DFT results

DFT (PBE) run on ZrPbO2Se [P4mm, #99] (remark: doubtful) finished: directional harmonic mean hole mass ⟨1/m_h*⟩⁻¹ = 0.633 m_0
PBE+D3(BJ) run on InBiSeTe2, sheet finished: directional harmonic mean hole mass ⟨1/m_h*⟩⁻¹ = 0.245 m_0
DFT (PBEsol) run on Pb7Bi4Se13 [C2/m], +0.5% uniaxial strain along [100] finished: directional harmonic mean hole mass ⟨1/m_h*⟩⁻¹ = 1.314 m_0, E(ε) − E(0) = 0.091 meV per atom, σ_uniaxial (tensile > 0) = 0.215 GPa
GLLB-SC run on 3C-germanium carbide finished: directional harmonic mean hole mass ⟨1/m_h*⟩⁻¹ = 0.342 m_0